{"compound": "RbPmTe2", "space_group": "R-3m", "method": "HSE06", "remark": "4f levels left out", "calculated least direct gap [eV]": 2.73, "calculated band gap with spin-orbit coupling [eV]": 1.61, "calculated least direct gap with spin-orbit coupling [eV]": 2.52}
{"compound": "C15H17IO3", "space_group": "P-1", "method": "HSE06", "calculated least direct gap [eV]": 4.19, "calculated band gap with spin-orbit coupling [eV]": 4.16, "calculated least direct gap with spin-orbit coupling [eV]": 4.18}
{"compound": "MoI3", "space_group": "P63/mcm", "method": "r²SCAN+U+rVV10", "calculated least direct gap [eV]": 2.25, "calculated band gap with spin-orbit coupling [eV]": 1.90}
{"compound": "Rb3CaPb2Cl9", "space_group": "No. 164", "method": "HSE06", "calculated least direct gap [eV]": 4.22, "calculated band gap with spin-orbit coupling [eV]": 3.19, "calculated least direct gap with spin-orbit coupling [eV]": 3.19}
{"compound": "CsBaP3", "space_group": "No. 12", "method": "HSE06", "calculated least direct gap [eV]": 1.45, "calculated band gap with spin-orbit coupling [eV]": 1.29}
{"compound": "Cs3Zr2P5S18", "space_group": "No. 9", "method": "HSE06", "calculated least direct gap [eV]": 2.93, "calculated band gap with spin-orbit coupling [eV]": 2.91}
{"compound": "C16H15N3O2", "space_group": "No. 9", "method": "r²SCAN+rVV10", "calculated least direct gap [eV]": 2.80}
{"compound": "As2O5", "space_group": "P41212", "method": "HSE06", "calculated least direct gap [eV]": 3.69, "calculated band gap with spin-orbit coupling [eV]": 3.69}
{"compound": "FeCr2Ti3(PO4)6", "space_group": "No. 1", "method": "HSE06", "calculated least direct gap [eV]": 1.04}
{"compound": "GaZrF5", "space_group": "No. 14", "method": "HSE06", "calculated least direct gap [eV]": 4.37, "calculated band gap with spin-orbit coupling [eV]": 4.33}
{"compound": "SrGe2F6", "space_group": "No. 12", "method": "HSE06", "calculated least direct gap [eV]": 5.48, "calculated band gap with spin-orbit coupling [eV]": 4.98}
{"compound": "SrZnPoO", "space_group": "P63mc", "method": "HSE06", "calculated least direct gap [eV]": 1.63, "calculated band gap with spin-orbit coupling [eV]": 0.82, "calculated least direct gap with spin-orbit coupling [eV]": 0.82}
{"compound": "RbK2Tl3Br6", "space_group": "No. 12", "method": "HSE06", "calculated least direct gap [eV]": 4.11, "calculated band gap with spin-orbit coupling [eV]": 3.89, "calculated least direct gap with spin-orbit coupling [eV]": 3.89}
{"compound": "CmHTe", "space_group": "No. 187", "method": "HSE06", "calculated least direct gap [eV]": 2.42, "calculated band gap with spin-orbit coupling [eV]": 1.96}
{"compound": "NaLiSnO3", "space_group": "No. 12", "method": "HSE06", "calculated least direct gap [eV]": 4.88, "calculated band gap with spin-orbit coupling [eV]": 4.77, "calculated least direct gap with spin-orbit coupling [eV]": 4.88}
{"compound": "SrLaCoMnO6", "space_group": "Cm", "method": "HSE06", "calculated least direct gap [eV]": 2.53}
{"compound": "Cs2MgMnCl6", "space_group": "No. 225", "method": "r²SCAN+U+rVV10", "calculated least direct gap [eV]": 4.49}
{"compound": "Fr2KPbF6", "space_group": "No. 225", "method": "HSE06", "calculated least direct gap [eV]": 1.54, "calculated band gap with spin-orbit coupling [eV]": 1.40}
{"compound": "Sm2Mn3Sb4S12", "space_group": "P-1", "method": "HSE06", "remark": "4f levels left out", "calculated least direct gap [eV]": 2.03, "calculated band gap with spin-orbit coupling [eV]": 1.67, "lab value": "Sm2Mn3Sb4S12 (C2/m): optical gap = 1.5 eV"}
{"compound": "CsPaV2O7", "space_group": "No. 123", "method": "HSE06", "calculated least direct gap [eV]": 2.19, "calculated band gap with spin-orbit coupling [eV]": 2.09}
{"compound": "Ca2TaVO6", "space_group": "P-1", "method": "HSE06", "calculated least direct gap [eV]": 2.52, "calculated band gap with spin-orbit coupling [eV]": 2.38}
{"compound": "Ti2Pt2InBi", "space_group": "No. 122", "method": "r2SCAN", "calculated least direct gap [eV]": 0.87, "calculated band gap with spin-orbit coupling [eV]": 0.78}
{"compound": "SrMgSe2", "space_group": "R-3m", "method": "HSE06", "calculated least direct gap [eV]": 3.27, "calculated band gap with spin-orbit coupling [eV]": 3.10}
{"compound": "Na2In2(HPO4)4·H2O", "space_group": "No. 2", "method": "HSE06", "calculated least direct gap [eV]": 6.08, "calculated band gap with spin-orbit coupling [eV]": 5.99}